* calcium diffusion step along an O-Si⁴⁺-O unit in +2.0%-strained amorphous SiO2 (structure A, around site 98, 142° and 140° Si-O-Si bridges): r2SCAN (CP2K, on a learned potential's structure) formation energy E_f relative to the atom in bulk crystalline Si -0.85 eV
* (21-30) grain boundary in ruthenium doped interstitially with oxygen at position 1: DFT (r2SCAN) mean segregation energy ΔE_seg per point defect -2.18 eV, volume expansion per unit boundary area 0.423 angstrom
* O adlayer on a monolayer Ti film on Re(0001) under an imposed strain of +3%: HSE06 (our DFT code, free layers: 2, layers: 4, spin orbit: False) ΔE_ads(O, θ = 1/4 ML) -6.94 eV, work function at 1/4 ML relative to the clean surface 0.12 eV
* O adlayer on a monolayer Ru film on Ir(111) under an imposed strain of +7%: r2SCAN (VASP, free layers: 2, k points: 12, layers: 4) ΔE_ads(O, θ = 1/4 ML) -3.59 eV, oxygen adsorption energy for the coverage step from 1/4 to 1/2 ML -2.67 eV
* B for Si in plane 5 (site 2, with 4 Si as neighbours) at a contact of amorphous Ti0.50Si0.50 on Si, sample 10: DFT (r2SCAN) change in volume relative to the undoped structure -10.9 Å3, energy change remaining after removal of the dopant 0.00085 eV, residual volume change after dopant removal (absolute value) 0.047 Å3
* Si⁰→Si¹⁺→O diffusion step of bismuth at the (001)-oriented Si/SiO2 boundary (interface model B, entry no. 66, Si–Si = 2.44 Å, Si–O–Si = 167°): HSE06 (CP2K, on relaxed structures, arrangements: 3) formation energy E_f relative to the atom in bulk crystalline Si 1.96 eV
* O on Co/Co/Ni(111) (ε = +3%): the mean of r2SCAN and BEEF-vdW ΔE_ads(O, θ = 1/4 ML) -2.73 eV, surface–subsurface layer swap energy with adsorbed O 0.00 eV per atom
* O hopping along Si⁰-Si²⁺-O at a Si(001)/SiO2 interface, model B (entry 35: Si-Si 2.42 Å, Si-O-Si 145°) at +2.0% strain: r2SCAN (CP2K, on a learned potential's structure, repeats: 2x2x1) final-state energy relative to the initial state of the hop 5.85 eV